Mo1 Si1 V1 [P-62m, hexagonal]
functional: r2SCAN
lightness (L*): 80
CIELAB a*: 6
b* value: 4
chroma in the CIE L*a*b* colour space: 7